Relaxed structures from a DFT study of SiH2I2 adsorbed on Si-terminated PtSi(011) (axes b < a < c) precovered with 15.8 Si per nm²

They can include metastable forms and reference structures, such as a clean host or a free molecule. Learned potentials proposed many of the starting structures, and made any amorphous part.

A slab (H2I2Pt48Si74), relaxed in rev-vdW-DF2 with the first 48 atoms held:
126
Lattice="13.2958 0 0 -5.9615 11.8844 0 0 0 27.5" pbc="T T F"
Si 6.135 1.099 6
Si 12.101 1.52 6
Si 1.321 4.07 6
Si 7.286 4.491 6
Si -3.494 7.041 6
Si 2.472 7.462 6
Si 4.988 10.012 6
Si -2.342 10.433 6
Pt 3.877 0.831 6.859
Pt 8.06 2.352 6.859
Pt -0.938 3.802 6.859
Pt 3.245 5.323 6.859
Pt 7.544 6.773 6.859
Pt -1.569 8.294 6.859
Pt 2.729 9.744 6.859
Pt 6.912 11.265 6.859
Pt 10.164 0.376 7.21
Pt 1.167 1.826 7.21
Pt 5.35 3.347 7.21
Pt 9.648 4.797 7.21
Pt 0.535 6.318 7.21
Pt 4.834 7.768 7.21
Pt -4.279 9.289 7.21
Pt 0.019 10.739 7.21
Si 7.906 0.108 8.069
Si 10.422 2.658 8.069
Si 3.091 3.079 8.069
Si 5.607 5.629 8.069
Si -1.723 6.051 8.069
Si 0.793 8.601 8.069
Si 6.758 9.022 8.069
Si -4.021 11.572 8.069
Si 4.608 0.151 9.099
Si 7.124 2.701 9.099
Si -0.206 3.122 9.099
Si 2.31 5.672 9.099
Si 8.275 6.093 9.099
Si -2.505 8.643 9.099
Si 3.461 9.065 9.099
Si 5.977 11.615 9.099
Pt 0.567 0.984 9.958
Pt 4.866 2.433 9.958
Pt 9.049 3.955 9.958
Pt 0.051 5.405 9.958
Pt 4.234 6.926 9.958
Pt 8.533 8.376 9.958
Pt -0.58 9.897 9.958
Pt 3.719 11.347 9.958
Pt 6.952 0.45 10.278
Pt 11.158 1.959 10.278
Pt 2.111 3.391 10.283
Pt 6.35 4.929 10.302
Pt -2.694 6.369 10.291
Pt 1.511 7.903 10.318
Pt -3.315 10.867 10.299
Pt 5.83 9.364 10.376
Si 2.901 1.28 11.113
Si 8.895 1.699 11.111
Si -1.914 4.25 11.118
Si 4.076 4.642 11.053
Si -0.755 7.641 11.123
Si 1.765 10.205 11.114
Si 6.583 7.212 11.158
Si 7.733 10.632 11.256
Si -0.368 1.257 12.222
Si 0.738 4.671 12.21
Si 3.293 7.178 12.214
Si 9.266 7.607 12.199
Si -1.556 10.24 12.187
Si 4.432 10.535 12.206
Si 5.606 1.804 12.269
Si 8.054 4.281 12.267
Pt 10.629 0.92 12.953
Pt -3.883 9.86 13.029
Pt 0.429 11.511 13.02
Pt 1.546 2.567 13.081
Pt 10.074 5.521 13.128
Pt 0.981 6.904 13.078
Pt 5.223 8.428 13.176
Pt 3.587 0.477 13.273
Pt 8.049 2.018 13.35
Pt -1.178 3.438 13.302
Pt 3.151 4.933 13.256
Pt -1.675 8.033 13.331
Pt 2.486 9.345 13.275
Pt 7.332 6.429 13.377
Pt 6.761 10.974 13.637
Pt 5.986 3.805 13.749
Si 3.814 2.755 14.189
Si 9.902 3.275 14.238
Si -0.959 5.78 14.182
Si 4.99 6.115 14.22
Si 7.588 8.735 14.239
Si 0.208 9.335 14.177
Si 2.724 11.66 14.156
Si 1.322 0.467 14.392
Si 5.584 0.021 15.31
Si 11.197 0.27 15.377
Si -3.399 9.461 15.512
Si 1.034 2.741 15.623
Si 1.129 6.487 15.578
Si 4.396 8.426 15.554
Si 11.979 2.476 15.695
Si 10.165 5.53 15.693
Si 2.704 4.784 15.785
Si 8.07 6.596 15.808
Si 2.055 8.71 15.819
Si -2.706 11.659 15.774
Si 6.08 2.446 15.856
Si -1.458 8.283 15.935
Si 8.371 1.905 16.002
Si 6.389 4.981 16.048
Si 6.113 10.011 16.028
Si 3.14 11.575 16.478
Si 3.776 2.766 16.605
Si 4.478 6.292 16.629
Si 0.179 9.933 16.635
Si -0.989 6.099 16.744
Si 10.065 3.42 16.774
Si 8.026 8.756 16.776
Si 2.088 1.236 17.244
I 12.245 0.591 19.266
I 4.252 8.982 19.416
H 9.03 0.125 19.691
Si 4.299 11.329 20.172
H 4.399 11.331 21.655

A slab (H2I2Pt48Si74), relaxed in rev-vdW-DF2 with the first 48 atoms held:
126
Lattice="13.2958 0 0 -5.9615 11.8844 0 0 0 27.5" pbc="T T F"
Si 6.135 1.099 6
Si 12.101 1.52 6
Si 1.321 4.07 6
Si 7.286 4.491 6
Si -3.494 7.041 6
Si 2.472 7.462 6
Si 4.988 10.012 6
Si -2.342 10.433 6
Pt 3.877 0.831 6.859
Pt 8.06 2.352 6.859
Pt -0.938 3.802 6.859
Pt 3.245 5.323 6.859
Pt 7.544 6.773 6.859
Pt -1.569 8.294 6.859
Pt 2.729 9.744 6.859
Pt 6.912 11.265 6.859
Pt 10.164 0.376 7.21
Pt 1.167 1.826 7.21
Pt 5.35 3.347 7.21
Pt 9.648 4.797 7.21
Pt 0.535 6.318 7.21
Pt 4.834 7.768 7.21
Pt -4.279 9.289 7.21
Pt 0.019 10.739 7.21
Si 7.906 0.108 8.069
Si 10.422 2.658 8.069
Si 3.091 3.079 8.069
Si 5.607 5.629 8.069
Si -1.723 6.051 8.069
Si 0.793 8.601 8.069
Si 6.758 9.022 8.069
Si -4.021 11.572 8.069
Si 4.608 0.151 9.099
Si 7.124 2.701 9.099
Si -0.206 3.122 9.099
Si 2.31 5.672 9.099
Si 8.275 6.093 9.099
Si -2.505 8.643 9.099
Si 3.461 9.065 9.099
Si 5.977 11.615 9.099
Pt 0.567 0.984 9.958
Pt 4.866 2.433 9.958
Pt 9.049 3.955 9.958
Pt 0.051 5.405 9.958
Pt 4.234 6.926 9.958
Pt 8.533 8.376 9.958
Pt -0.58 9.897 9.958
Pt 3.719 11.347 9.958
Pt 6.953 0.451 10.277
Pt 11.158 1.958 10.278
Pt 2.111 3.392 10.281
Pt 6.35 4.928 10.298
Pt -2.692 6.371 10.294
Pt 1.511 7.902 10.315
Pt -3.316 10.869 10.299
Pt 5.829 9.366 10.379
Si 2.902 1.282 11.107
Si 8.896 1.697 11.113
Si -1.914 4.25 11.115
Si 4.076 4.642 11.059
Si -0.754 7.641 11.13
Si 1.766 10.205 11.108
Si 6.578 7.212 11.153
Si 7.732 10.632 11.261
Si -0.367 1.252 12.221
Si 0.742 4.668 12.206
Si 3.3 7.176 12.221
Si 9.263 7.602 12.195
Si -1.555 10.235 12.186
Si 4.434 10.529 12.208
Si 5.61 1.806 12.274
Si 8.051 4.273 12.27
Pt 10.632 0.912 12.953
Pt -3.888 9.854 13.025
Pt 0.432 11.51 13.016
Pt 1.55 2.566 13.074
Pt 10.075 5.517 13.126
Pt 0.978 6.901 13.069
Pt 5.223 8.432 13.2
Pt 3.586 0.47 13.262
Pt -1.176 3.433 13.294
Pt 3.159 4.932 13.267
Pt -1.68 8.031 13.344
Pt 2.485 9.343 13.267
Pt 8.056 2.01 13.355
Pt 7.328 6.421 13.362
Pt 6.766 10.976 13.658
Pt 5.996 3.796 13.78
Si 3.82 2.746 14.186
Si 9.906 3.269 14.238
Si -0.957 5.772 14.176
Si 5.001 6.106 14.236
Si 7.587 8.726 14.234
Si 0.206 9.334 14.165
Si 2.729 11.651 14.17
Si 1.328 0.471 14.393
Si 5.595 0.008 15.31
Si 11.206 0.268 15.381
Si -3.375 9.436 15.5
Si 1.036 2.739 15.611
Si 1.14 6.469 15.562
Si 4.416 8.419 15.589
Si 11.981 2.476 15.69
Si 10.163 5.523 15.688
Si 2.719 4.774 15.797
Si 8.061 6.57 15.794
Si 2.068 8.688 15.786
Si -2.694 11.641 15.761
Si 6.077 2.426 15.875
Si 8.372 1.887 16.007
Si -1.44 8.263 15.953
Si 6.139 10.012 16.043
Si 6.382 4.959 16.082
Si 3.162 11.562 16.499
Si 3.761 2.729 16.599
Si 4.489 6.282 16.648
Si 0.202 9.916 16.62
Si -0.981 6.064 16.734
Si 10.064 3.413 16.77
Si 8.049 8.73 16.757
Si 2.059 1.197 17.229
H 1.414 4.427 18.439
I 1.833 7.501 19.413
Si 1.913 5.057 19.694
I 4.214 4.286 20.082
H 1.092 4.697 20.877

A slab (H2I2Pt48Si74), relaxed in rev-vdW-DF2 with the first 48 atoms held:
126
Lattice="13.2958 0 0 -5.9615 11.8844 0 0 0 27.5" pbc="T T F"
Si 6.135 1.099 6
Si 12.101 1.52 6
Si 1.321 4.07 6
Si 7.286 4.491 6
Si -3.494 7.041 6
Si 2.472 7.462 6
Si 4.988 10.012 6
Si -2.342 10.433 6
Pt 3.877 0.831 6.859
Pt 8.06 2.352 6.859
Pt -0.938 3.802 6.859
Pt 3.245 5.323 6.859
Pt 7.544 6.773 6.859
Pt -1.569 8.294 6.859
Pt 2.729 9.744 6.859
Pt 6.912 11.265 6.859
Pt 10.164 0.376 7.21
Pt 1.167 1.826 7.21
Pt 5.35 3.347 7.21
Pt 9.648 4.797 7.21
Pt 0.535 6.318 7.21
Pt 4.834 7.768 7.21
Pt -4.279 9.289 7.21
Pt 0.019 10.739 7.21
Si 7.906 0.108 8.069
Si 10.422 2.658 8.069
Si 3.091 3.079 8.069
Si 5.607 5.629 8.069
Si -1.723 6.051 8.069
Si 0.793 8.601 8.069
Si 6.758 9.022 8.069
Si -4.021 11.572 8.069
Si 4.608 0.151 9.099
Si 7.124 2.701 9.099
Si -0.206 3.122 9.099
Si 2.31 5.672 9.099
Si 8.275 6.093 9.099
Si -2.505 8.643 9.099
Si 3.461 9.065 9.099
Si 5.977 11.615 9.099
Pt 0.567 0.984 9.958
Pt 4.866 2.433 9.958
Pt 9.049 3.955 9.958
Pt 0.051 5.405 9.958
Pt 4.234 6.926 9.958
Pt 8.533 8.376 9.958
Pt -0.58 9.897 9.958
Pt 3.719 11.347 9.958
Pt 6.952 0.45 10.282
Pt 11.159 1.958 10.276
Pt 2.11 3.391 10.281
Pt 6.349 4.928 10.301
Pt -2.693 6.37 10.293
Pt 1.51 7.903 10.316
Pt -3.316 10.868 10.299
Pt 5.829 9.365 10.379
Si 2.902 1.281 11.107
Si 8.897 1.697 11.114
Si -1.915 4.25 11.114
Si 4.075 4.643 11.053
Si -0.755 7.641 11.126
Si 1.766 10.205 11.111
Si 6.58 7.211 11.155
Si 7.733 10.631 11.26
Si -0.367 1.252 12.221
Si 0.74 4.67 12.206
Si 3.298 7.179 12.218
Si 9.265 7.604 12.197
Si -1.553 10.238 12.188
Si 4.434 10.53 12.208
Si 5.611 1.799 12.27
Si 8.06 4.276 12.269
Pt 10.632 0.914 12.95
Pt -3.886 9.858 13.028
Pt 0.431 11.51 13.03
Pt 1.548 2.567 13.076
Pt 10.075 5.518 13.133
Pt 0.977 6.904 13.071
Pt 5.221 8.43 13.197
Pt 3.588 0.473 13.262
Pt -1.175 3.435 13.292
Pt 3.151 4.936 13.256
Pt -1.679 8.033 13.338
Pt 2.485 9.345 13.27
Pt 8.056 2.014 13.355
Pt 7.331 6.428 13.368
Pt 5.989 3.801 13.742
Pt 6.765 10.975 13.654
Si 3.817 2.752 14.173
Si 9.91 3.267 14.24
Si -0.958 5.776 14.179
Si 4.994 6.107 14.229
Si 7.59 8.728 14.237
Si 0.208 9.332 14.175
Si 2.729 11.655 14.168
Si 1.332 0.467 14.391
Si 5.61 0.009 15.331
Si 11.208 0.271 15.378
Si -3.378 9.45 15.504
Si 1.049 2.733 15.619
Si 1.138 6.469 15.566
Si 4.417 8.42 15.586
Si 11.993 2.476 15.683
Si 10.174 5.516 15.703
Si 2.718 4.777 15.787
Si 8.076 6.572 15.794
Si 2.07 8.688 15.795
Si -2.684 11.652 15.765
Si 6.09 2.447 15.863
Si -1.444 8.272 15.944
Si 8.379 1.897 16.008
Si 6.138 10.013 16.041
Si 6.395 4.962 16.06
Si 3.163 11.569 16.496
Si 3.768 2.739 16.578
Si 4.494 6.277 16.647
Si 0.205 9.91 16.637
Si -0.978 6.086 16.742
Si 10.079 3.404 16.774
Si 8.05 8.731 16.762
Si 2.084 1.207 17.242
H 4.535 3.822 19.201
I 6.076 0.966 19.344
I 7.618 4.728 19.644
Si 5.656 3.295 20.027
H 5.352 3.305 21.481

A slab (H2I2Pt48Si74), relaxed in rev-vdW-DF2 with the first 48 atoms held:
126
Lattice="13.2958 0 0 -5.9615 11.8844 0 0 0 27.5" pbc="T T F"
Si 6.135 1.099 6
Si 12.101 1.52 6
Si 1.321 4.07 6
Si 7.286 4.491 6
Si -3.494 7.041 6
Si 2.472 7.462 6
Si 4.988 10.012 6
Si -2.342 10.433 6
Pt 3.877 0.831 6.859
Pt 8.06 2.352 6.859
Pt -0.938 3.802 6.859
Pt 3.245 5.323 6.859
Pt 7.544 6.773 6.859
Pt -1.569 8.294 6.859
Pt 2.729 9.744 6.859
Pt 6.912 11.265 6.859
Pt 10.164 0.376 7.21
Pt 1.167 1.826 7.21
Pt 5.35 3.347 7.21
Pt 9.648 4.797 7.21
Pt 0.535 6.318 7.21
Pt 4.834 7.768 7.21
Pt -4.279 9.289 7.21
Pt 0.019 10.739 7.21
Si 7.906 0.108 8.069
Si 10.422 2.658 8.069
Si 3.091 3.079 8.069
Si 5.607 5.629 8.069
Si -1.723 6.051 8.069
Si 0.793 8.601 8.069
Si 6.758 9.022 8.069
Si -4.021 11.572 8.069
Si 4.608 0.151 9.099
Si 7.124 2.701 9.099
Si -0.206 3.122 9.099
Si 2.31 5.672 9.099
Si 8.275 6.093 9.099
Si -2.505 8.643 9.099
Si 3.461 9.065 9.099
Si 5.977 11.615 9.099
Pt 0.567 0.984 9.958
Pt 4.866 2.433 9.958
Pt 9.049 3.955 9.958
Pt 0.051 5.405 9.958
Pt 4.234 6.926 9.958
Pt 8.533 8.376 9.958
Pt -0.58 9.897 9.958
Pt 3.719 11.347 9.958
Pt 6.952 0.451 10.28
Pt 11.158 1.958 10.278
Pt 2.111 3.391 10.282
Pt 6.35 4.929 10.303
Pt -2.694 6.369 10.291
Pt 1.511 7.902 10.316
Pt -3.316 10.869 10.301
Pt 5.83 9.366 10.378
Si 2.901 1.281 11.114
Si 8.895 1.698 11.116
Si -1.914 4.25 11.114
Si 4.076 4.643 11.053
Si -0.755 7.64 11.118
Si 1.767 10.206 11.112
Si 6.581 7.212 11.157
Si 7.733 10.633 11.26
Si -0.366 1.256 12.222
Si 0.742 4.673 12.208
Si 3.298 7.179 12.215
Si 9.262 7.606 12.199
Si -1.556 10.238 12.188
Si 4.436 10.535 12.207
Si 5.605 1.795 12.268
Si 8.059 4.276 12.267
Pt 10.632 0.917 12.956
Pt -3.886 9.861 13.033
Pt 0.431 11.507 13.026
Pt 1.549 2.569 13.079
Pt 10.072 5.518 13.13
Pt 0.982 6.908 13.076
Pt 5.225 8.433 13.186
Pt 3.588 0.474 13.273
Pt -1.174 3.439 13.294
Pt 3.153 4.935 13.256
Pt -1.683 8.025 13.324
Pt 2.492 9.346 13.271
Pt 8.055 2.014 13.36
Pt 7.33 6.427 13.375
Pt 5.982 3.8 13.725
Pt 6.765 10.979 13.651
Si 3.813 2.753 14.189
Si 9.909 3.271 14.24
Si -0.957 5.778 14.178
Si 4.99 6.118 14.222
Si 7.588 8.732 14.237
Si 0.209 9.321 14.16
Si 2.728 11.655 14.171
Si 1.328 0.473 14.399
Si 5.6 0.019 15.319
Si 11.205 0.278 15.383
Si -3.386 9.462 15.51
Si 1.046 2.742 15.624
Si 1.137 6.474 15.572
Si 4.412 8.428 15.574
Si 11.991 2.483 15.686
Si 10.177 5.525 15.7
Si 2.719 4.782 15.787
Si 8.08 6.581 15.8
Si 2.065 8.694 15.798
Si -2.689 11.662 15.776
Si 6.083 2.452 15.853
Si -1.451 8.277 15.928
Si 8.375 1.906 16.001
Si 6.394 4.971 16.034
Si 6.133 10.019 16.035
Si 3.159 11.579 16.499
Si 3.781 2.758 16.605
Si 4.495 6.287 16.637
Si 0.194 9.916 16.614
Si -0.98 6.099 16.744
Si 10.076 3.417 16.774
Si 8.043 8.741 16.767
Si 2.086 1.227 17.249
H 8.828 1.786 19.199
I 5.777 0.697 19.43
I 7.144 4.53 19.636
Si 7.658 2.159 20.04
H 7.92 1.99 21.492
